{"compound": "gas-phase dissociative ionization e⁻ + SiH(OEt)3 → Si(OEt)3⁺ + H + 2 e⁻", "method": "r²SCAN-D4//ωB97X-D3(BJ)", "remark": "not checked against measurements", "thermodynamic energy threshold E_thr at 0 K [eV]": 9.81}
{"compound": "a-InGaO (In:Ga = 3:1)", "system": "Ga atom (bonded to 5 O at 1.85 to 2.09 Å), quenched sample no. 3, free of defects", "method": "DFT-r2SCAN", "remark": "such values missed their lab check; a learned potential made the glass", "⁷¹Ga C_Q [MHz]": -27.6, "quadrupolar asymmetry parameter η_Q": 0.39}
{"compound": "amorphous InGaZnO₄", "system": "O atom (bonded to 2 Ga and 1 Zn at 1.84 to 1.93 Å), quenched sample no. 4, free of defects", "method": "HSE06 on r²SCAN geometries", "remark": "such values missed their lab check; a learned potential made the glass", "¹⁷O NMR quadrupolar coupling parameter C_Q [MHz]": 3.85}
{"compound": "Br atom transfer from adsorbed SiBrN(CH₃)₂ to the Si-terminated (112) surface of tetragonal MoSi₂, leaving SiN(CH₃)₂*", "method": "optB88-vdW//rev-vdW-DF2", "remark": "not checked against measurements", "ΔE_r (each adsorbed species calculated separately) [eV]": -0.09}
{"compound": "dissociation of SiCl₃N(CH₃)₂* into SiCl₂N(CH₃)₂* and Cl* on the Si-terminated TiSi(210) surface (lattice parameters b < c < a)", "method": "RPBE//rev-vdW-DF2", "remark": "not checked against measurements", "ΔE_r (each adsorbed species calculated separately) [eV]": -1.00}
{"compound": "Σ19 (116)[1-10] symmetric tilt grain boundary in bcc Ta", "method": "LAK + Landauer transport", "remark": "the same calculation in r2SCAN missed its lab check", "resistance-area product [fΩ m²]": 0.705, "R̄ [%]": 54.2, "areal Landauer conductance [×10¹⁵ S/m²]": 0.7694}
{"compound": "H/Ge(111)", "system": "reaction GeH2(g) + H* → GeH3* (insertion in a surface bond) at a surface Ge atom, in-plane supercell area 1.25 nm²", "method": "HSE06-D3(BJ)//r²SCAN+rVV10", "remark": "not checked against measurements; a barrierless path may exist", "E_a (relative to the adsorbed state) [eV]": 0.07, "ΔE_TS with reactants at infinite separation as reference [eV]": -0.84, "backward reaction barrier [eV]": 1.61}
{"compound": "initially bare bixbyite Y2O3(111), after adsorbing 6.2 HF per nm²", "system": "removal of one surface atom as H2O(g), 1.94 nm² cell", "method": "HSE06//r²SCAN+rVV10", "remark": "not checked against measurements; a rebuilt layer, which a real surface needn't reach; an upper bound", "energy required for removal at the least strongly held site found, any ligands being taken from the surface [eV]": 0.63}
{"compound": "oxygen vacancy with 2 incorporated fluorine atoms near the interface of amorphous HfO₂ on amorphous InGa₃Zn₂O₈", "system": "0.1 Å into the a-HfO₂ from interface 2", "method": "DFT-HSE06", "remark": "one site in one model", "net spin polarization N↑ − N↓ in charge state +1 [μB]": 1, "largest atomic Hirshfeld spin population, on O, charge state +1 [μB]": 0.71}
{"compound": "bare Si(001)-2×1", "system": "band of the antisymmetric C-H stretch of CH3 bonded to Si (2 modes per cell) at the reacting site after the step SiH3CH3(g) → SiH2CH3* + H* (at the two atoms of one dimer (bare Si and bare Si)), 2.4 nm² per periodic cell", "method": "DFT-PBEsol", "remark": "not checked against measurements; the product may have lower forms", "infrared intensity per cell for polarization perpendicular to the surface [km/mol]": 1.2}
{"compound": "a-InGaZnO (In:Ga:Zn = 1:1:4)", "system": "O atom (bonded to 1 Ga and 2 Zn; to 1 Ga and 3 Zn without the defect; 3.00 Å from the defect) at an O vacancy holding one H (charge +1; as H on metal; the missing O was bonded to 1 Ga and 2 Zn; nearest metals Zn at 1.9 Å, Ga at 1.9 Å, Zn at 2.3 Å, Zn at 3.5 Å and In at 3.6 Å)", "method": "HSE06 on r²SCAN geometries", "remark": "such values missed their lab check; a learned potential made the glass", "¹⁷O NMR quadrupolar coupling parameter C_Q [MHz]": 2.53}
{"compound": "gas-phase reaction Zr(NHEt)(NMe2)3 → ZrH(NMe2)3 + HN=CHMe", "method": "transition-state theory on CCSD(T)//PBE0-D3(BJ)", "remark": "not checked against measurements; the saddle lies below the separated products", "base-10 logarithm of the high-pressure limiting rate constant (in s⁻¹) at 200 °C": -5.5, "base-10 logarithm of the high-pressure limiting rate constant (in s⁻¹) at 300 °C": -2.3, "base-10 logarithm of the high-pressure limiting rate constant (in s⁻¹) at 400 °C": 0.0}
{"compound": "a-InGaZnO (In:Ga:Zn = 2:1:1)", "system": "In atom (bonded to 6 O; 3.84 Å from the defect) at an O vacancy holding one H (charge -1; as H on metal; the missing O was bonded to 2 In and 2 Zn; nearest metals Zn at 1.5 Å, Zn at 2.1 Å, In at 2.5 Å, In at 2.5 Å and In at 2.9 Å)", "method": "DFT-r2SCAN", "remark": "not checked against measurements; a learned potential made the glass; it may ionize in a larger cell; metals trap two of the electrons, and in HSE06 such forms are almost never as stable as charge +1; includes a lasting rearrangement of the glass; without the cell's charged background, about 0.2 eV higher per unit of positive charge; with the core hole its sign may differ", "In 1s binding energy shift in the initial-state approximation, relative to the In mean in the pristine film [eV]": -0.27, "In 1s BE shift (initial state only, same atom, defective minus pristine) [eV]": 0.03}
{"compound": "one H2 molecule on free-standing monolayer h-BN with a four-atom hole (one N and its three neighbours) whose 6 rim atoms are replaced by O", "method": "r²SCAN+rVV10", "ΔE_ZPE from the free gas to the transition state for permeation [eV]": 0.107}
{"compound": "CH₂NH adsorbed on the Ru (0001) facet", "method": "r²SCAN+rVV10//rev-vdW-DF2", "remark": "the same calculation in rev-vdW-DF2 missed its lab check", "adsorption energy (negative values indicate binding) [eV]": -2.14, "formation energy E_f with respect to gaseous CH₄, NH₃ and H₂ [eV]": 0.55}
{"compound": "H_i close to the Si(001)–HfO₂ boundary", "system": "3.7 Å into the Si from interface 1, the upper (001) face of Si against HfO2, bonded to 2 Si at charge +1, bonded to 1 Si at charge -1, Fermi level at the VBM of Si, against H2 molecules", "method": "HISS", "remark": "one site in one model; not checked against measurements", "E^f (q = +1) [eV]": 0.55, "E^f (q = 0) [eV]": 1.63}
{"compound": "charge-compensated Mo-doped monoclinic ZrO₂ (P21/c) with Mo on 6.25% of the metal sites and metal vacancies on 3.12% of the metal sites", "system": "fully relaxed, single Zr₂₉Mo₂O₆₄ SQS", "method": "DFT-HSE06", "average low-frequency dielectric constant at constant strain": 20.5, "lowest eigenvalue of the clamped static dielectric tensor": 18.2, "intermediate principal value of the clamped static dielectric tensor": 21.3, "highest principal static relative permittivity at constant strain": 22.1}
{"compound": "bare Cu(111) surface", "system": "reaction [C5H7O2]* + Hf(MeCp)2Me(OMe) → Me* + [C5H7O2]Hf(MeCp)2(OMe)* (Hf(MeCp)2Me(OMe) = methoxo(methyl)bis(methylcyclopentadienyl)hafnium) at a full inhibitor layer of acetylacetone (enol) (bound by Hacac → C5H7O2* + ½ H2; 2.7 per nm²), in-plane cell area 1.48 nm², pressure of the gas 10 Pa", "method": "transition-state theory on optB88-vdW//r²SCAN+rVV10", "remark": "not checked against measurements; a product has no bond to the surface, and might desorb; from a constrained structure, not a true saddle; the true top may be higher; with estimated vibrations", "log10 of the net rate per site in s⁻¹ at 150 °C, ignoring competing reactions": -5.0, "log10 of the net rate per site in s⁻¹ at 250 °C, ignoring competing reactions": -4.7, "log10 of the net rate per site in s⁻¹ at 350 °C, ignoring competing reactions": -4.5}
{"compound": "*CH₃CCH₃ + *O → *CH₃CCH₂ + *OH on W(110)", "method": "harmonic transition-state theory on rev-vdW-DF2", "remark": "this method missed its lab check on barriers", "log10 of the forward rate constant in s⁻¹ at 200 °C, per site at unit coverages": 1.3, "log10 of the forward rate constant in s⁻¹ at 300 °C, per site at unit coverages": 3.4, "log10 of the forward rate constant in s⁻¹ at 400 °C, per site at unit coverages": 4.8, "log10 k_b (s⁻¹ per site, unit coverages) at 300 °C": 4.4}
{"compound": "gaseous isopropoxodimethylaluminium (AlMe2(OiPr))", "system": "Al atom (bonded to O and 2 C), isolated gas-phase molecule", "method": "RPBE ΔSCF on r²SCAN+rVV10 geometries", "remark": "its lab check passed, but lacked some of these elements; its calibration, in a metal, may not carry over", "binding energy E_b of the aluminum 2p3/2 level with respect to the vacuum level on a scale anchored to one measured peak [eV]": 79.34}
{"compound": "ZrN (zirconium nitride)", "space_group": "#225", "method": "DFT-r2SCAN", "remark": "not checked against measurements", "bulk ballistic G/A along [11̄0] (T = 300 K) [×10¹⁵ S/m²]": 1.13}
{"compound": "initially bare cubic TaN(100), after replacing 7.8 N per nm² by O", "system": "0.77 nm² slab cell", "method": "RPBE//r²SCAN+rVV10", "remark": "a rebuilt layer, which a real surface needn't reach; the starting surface has a lower form", "E_vac − E_F [eV]": 5.03, "work function change relative to the unmodified surface [eV]": 2.09}
{"compound": "gaseous Ru(C6H6)(cod)", "system": "name: (benzene)(1,5-cyclooctadiene)ruthenium", "method": "B2GP-PLYP-D3(BJ)//ωB97X-D3(BJ)", "remark": "not checked against measurements", "first vertical ionization energy [eV]": 7.08, "AIE [eV]": 6.50}
{"compound": "a 4-layer stack of MoSe2 in AbA BcB CbC BcB stacking", "system": "sites lettered from the bottom, anions in capitals", "method": "r²SCAN+rVV10", "remark": "not checked against measurements", "binding energy per pair of adjacent layers [meV Å⁻²]": 21.99, "dipole potential step (upper vacuum relative to lower vacuum) [mV]": -49.0, "vertical electric polarisation P_2D (upwards taken as positive) [pC/m]": -0.434}